According to r2SCAN, Ni2BaAsP [I4mm, tetragonal] has a mean Bader basin volume (Ba) of 25.6 Å³, a mean Bader basin volume (Ni) of 12.8 Å³, a mean Bader basin volume (As) of 23.4 Å³ and a mean Bader basin volume (P) of 21.3 Å³.
At the r2SCAN level, Zn7Ni5Ca [Imm2, orthorhombic] shows a mean Bader basin volume (Ca) of 12.4 Å³, a mean Bader basin volume (Ni) of 13.4 Å³ and a mean Bader basin volume (Zn) of 13.7 Å³.
According to r2SCAN, GaZnY [Immm, orthorhombic] has a mean Bader basin volume (Y) of 16.4 Å³, a mean Bader basin volume (Zn) of 20.2 Å³ and a mean Bader basin volume (Ga) of 23.6 Å³.
According to r2SCAN+rVV10, C14H12CdN8S2 [C2/c] has a mean Bader basin volume (Cd) of 15.3 Å³, a mean Bader basin volume (C) of 9.7 Å³, a mean Bader basin volume (N) of 15.6 Å³, a mean Bader basin volume (H) of 6.2 Å³ and a mean Bader basin volume (S) of 29.6 Å³.
At the r2SCAN+U level, NiTi3Sb2(PO4)6 [R3] shows a mean Bader basin volume (Ni) of 8.9 Å³, a mean Bader basin volume (Ti) of 7.8 Å³, a mean Bader basin volume (Sb) of 22.2 Å³, a mean Bader basin volume (P) of 2.8 Å³ and a mean Bader basin volume (O) of 15.8 Å³.
At the r2SCAN+rVV10 level, C10H8N2 [P21/c, monoclinic] shows a mean Bader basin volume (C) of 11.4 Å³, a mean Bader basin volume (H) of 6.6 Å³ and a mean Bader basin volume (N) of 16.9 Å³.
According to r2SCAN, BaCaMg10 [Pmmm] has a mean Bader basin volume (Ba) of 32.8 Å³, a mean Bader basin volume (Ca) of 18.9 Å³ and a mean Bader basin volume (Mg) of 28.4 Å³.
According to r2SCAN, Zn7Ag5Sr [Imm2, orthorhombic] has a mean Bader basin volume (Sr) of 18.9 Å³, a mean Bader basin volume (Ag) of 19.6 Å³ and a mean Bader basin volume (Zn) of 16.3 Å³.